Computed values

Formula & Symmetry & System & Theory & Remark & Surface formation energy [J m-2] \\
\hline
In$_{2}$BAlN$_{4}$(100) & I-4, no. 82 & 6.8 Å thin film & PET-MAD-S 1.6+D3(BJ) (machine-learned potential) & - & 2.78 \\
GaN(10-10) & - & 8.3 Å thin film & PBEsol+D3(BJ) & doubtful: it includes the strain energy of another functional's geometry & 2.32 \\
C11b FeAl$_{2}$(100) & - & 7.4 Å thin film & DFT (PBE) & doubtful & 2.52 \\
thortveitite-type In$_{2}$Si$_{2}$O$_{7}$(110) & - & 10.5 Å thin film & PET-MAD-S 1.6 (machine-learned potential) & - & 1.01 \\
WMoGe$_{2}$Si$_{2}$(110) & P4mm, no. 99 & 4.6 Å thin film & DFT (PBE) & - & 1.80 \\
HfTa$_{4}$C$_{5}$(100) & C2/m, no. 12 & 4.6 Å thin film & DFT (PBEsol) & - & 4.16 \\
B$_{2}$NP(11-20) & R3m, no. 160 & 7.2 Å thin film & DFT (PBEsol) & - & 0.72 \\
GeSiCSn(11-20) & P3m1, no. 156 & 7.5 Å thin film & DFT (PBE) & - & 0.76 \\
HfSnO$_{4}$(010) & Cmmm, no. 65 & 10.2 Å thin film & DFT (PBEsol) & - & 1.38 \\
Lu & P63/mmc & (0001) surface, 21.9 Å film & PET-OMat-S (machine-learned potential) & - & 0.87 \\
CoAl$_{7}$(110) & P2/m, no. 10 & 9.6 Å thin film & PET-OMat-S (machine-learned potential) & - & 0.63 \\
B2 CoFe(110) & - & 15.8 Å thin film & MACE-MPA-0 (machine-learned potential) & - & 2.43 \\
InAlSb$_{2}$(11-20) & P3m1, no. 156 & 8.9 Å thin film & DFT (PBEsol) & - & 0.45 \\
LaAlO$_{3}$(100) & I4/mcm, no. 140 & 5.4 Å thin film & MACE-MPA-0 (machine-learned potential) & - & 1.01 \\
MgMnN$_{2}$(110) & I-42d, no. 122 & 8.0 Å thin film & DFT (PBEsol) & doubtful & 1.45 \\
cubic BAs(110) & - & 11.8 Å thin film & r2SCAN+D3(BJ) & doubtful: it includes the strain energy of another functional's geometry & 1.84 \\
wurtzite CdS(11-20) & - & 4.1 Å thin film & PET-OMat-S+D3(BJ) (machine-learned potential) & - & 0.47 \\
Ni2GeSi & Pmn21 & (100) surface, 3.4 Å film & DFT (PBE) & - & 1.46 \\
NaCl-type SnSb(110) & - & 17.2 Å thin film & MACE-MPA-0 (machine-learned potential) & - & 0.29 \\
CsCl-type LiAg(110) & - & 11.1 Å thin film & r2SCAN+D3(BJ) & - & 0.98 \\
AgSi$_{4}$(100) & Fmmm, no. 69 & 4.9 Å thin film & vdW-DF-cx & doubtful: it includes the strain energy of another functional's geometry & 0.62 \\
AlInO$_{3}$(10-10) & P6$_{3}$/mmc, no. 194 & 11.3 Å thin film & DFT (r2SCAN) & - & 1.17 \\
Al$_{2}$PAs(11-20) & R3m, no. 160 & 9.9 Å thin film & DFT (PBE) & - & 0.78 \\
Ni$_{2}$MnFe(110) & P4/mmm, no. 123 & 3.7 Å thin film & PET-OMat-S (machine-learned potential) & - & 2.12 \\
Cd4SSeTe2 & Cm & (010) surface, 6.6 Å film & DFT (PBEsol) & - & 0.30 \\
Pt2Mo-type VNi$_{2}$(001) & - & 15.0 Å thin film & DFT (LDA) & doubtful: it includes the strain energy of another functional's geometry & 3.27 \\
MgZn2O3 & Imm2 & (010) surface, 4.8 Å film & SevenNet-0 (machine-learned potential) & - & 0.92 \\
MoNiSi(110) & F-43m, no. 216 & 5.9 Å thin film & BLYP & doubtful: it includes the strain energy of another functional's geometry & 1.20 \\
TiGeSi(001) & C2/c, no. 15 & 6.5 Å thin film & DFT (LDA) & - & 2.07 \\
Mg$_{3}$Sc(111) & Pm-3m, no. 221 & 5.2 Å thin film & PET-MAD-S 1.6 (machine-learned potential) & - & 0.87 \\
M'-YTaO$_{4}$(010) & - & 16.6 Å thin film & PET-MAD-S 1.6 (machine-learned potential) & - & 0.85 \\
Li2ZrF6 & P-31m & (10-10) surface, 4.3 Å film & LAK & doubtful: it includes the strain energy of another functional's geometry & 0.46 \\